We ran PBE on MnCoPtPd [Pmm2] (-1% uniaxial strain along [100]) and found that its unit-cell parameter a is 2.723 Å, its b-axis lattice constant is 3.722 Å, its cell length c is 5.482 Å, its crystallographic density D_x is 12.42 g/cm3, its average distance from each atom to its closest neighbor is 2.670 Å and its shortest Mn–neighbor distance in the first coordination shell is 2.691 Å.
We ran PET-MAD-S 1.6+D3(BJ) (machine-learned potential) on Al3AsSb2 [P3m1] (+3% shear strain between [0001] and [1-100]) and found that its lowest zone-center optical phonon frequency (negative if imaginary) is 46.78 cm-1.
When an isolated sheet of HfZrS4 (uniaxially strained by +3.6% along a shortest lattice vector) is calculated with HSE06@PBE, the calculated energy gap is 2.2 eV.
When WTiV2Si4 [Pmm2] (-2.25% isotropic strain within the (100) plane) is calculated with PBEsol, the D(E) averaged from about 0.2 eV below to about 0.2 eV above E_F is 0.492 states/eV per atom, the E_strained − E_unstrained is 9.318 meV/atom and the half-trace of the in-plane stress tensor (compression negative) is -4.545 GPa.
In experiments on Cu (fcc, Fm-3m), the shear modulus is 44 GPa and the Young's modulus is 130 GPa. We ran EAM (force field) on hcp copper and found that its isotropic shear modulus μ (Hill approximation) is 45.04 GPa, its VRH-averaged elastic modulus E is 122.3 GPa, its stiffness matrix element C11 is 221.5 GPa, its stiffness matrix element C12 is 127.5 GPa, its stiffness matrix element C13 is 80.78 GPa and its stiffness matrix element C33 is 264.9 GPa.
We ran PBEsol on AgNi2Sn [Pmm2] and found that its crystallographic density D_x is 9.999 g/cm3, its average distance from each atom to its closest neighbor is 2.648 Å, its unit-cell parameter a is 4.346 Å, its b-axis lattice constant is 5.390 Å, its cell length c is 4.878 Å and its ⟨d⟩ from the Ni site to its 12 NNs is 2.718 Å.
In the lab, TiO2 (anatase, I41/amd) at ambient pressure shows a band gap of 3.2 eV (bulk). When baddeleyite-type TiO2 [P21/c] (at 7.5 GPa) is calculated with LDA, the calculated energy gap is 2.1 eV.
Experimentally, InAs (4-coordinated, F-43m) has a bulk modulus of 59.2 GPa. We ran PET-OMat-S (machine-learned potential) on indium monoarsenide (InAs) [Pa-3] and found that its B_0 is 46 GPa.
We ran PET-OMat-S+D3(BJ) (machine-learned potential) on CuAu-ordered GaAlN2 [P-4m2] and found that its relative total energy (Cm phase taken as zero) is 8.81 meV/atom.
When MgZnO2 [Cm] (uniaxial strain ε = +3% along [001]) is calculated with PBE, the average volume per atom is 12 Å³ per atom.
When In4Al2Sb3As3 [Pmm2] is calculated with PET-OMAD-S (machine-learned potential), the formation energy is -0.2 eV per atom.
We ran PBEsol on Hf3Ge2SiN8 [Pm] and found that its m_e* is 0.42 m₀.
When MoSTe [P-3m1] (-1.5% isotropic strain within the (0001) plane) is calculated with LDA, the calculated energy gap is 0.0 eV.
We ran RPBE+D3 on KLiH2S2 [P-4m2] and found that its average volume per atom is 21 Å³ per atom.
When Ga5AsSb4 [R3m] (+2% isotropic strain within the (10-10) plane) is calculated with PBEsol, the average volume per atom is 28 Å³ per atom.
When InGaAlP3 [Cm] (+1.6% isotropic strain within the (100) plane) is calculated with LDA, the calculated energy gap is 1.3 eV.